When Pd₅Cu₃ (Cmmm) is calculated with r2SCAN, the plasma frequency ω_p is 5.70 eV, the RMS Fermi velocity is 4.25 ×10⁵ m/s, the interconnect figure of merit ρλ is 8.02 ×10⁻¹⁶ Ω m², the min. plasma freq. is 5.56 eV, the largest principal value of ω_p is 5.84 eV and the product of bulk resistivity and mean free path (ρ_0λ) along the optimal axis is 7.65 ×10⁻¹⁶ Ω m².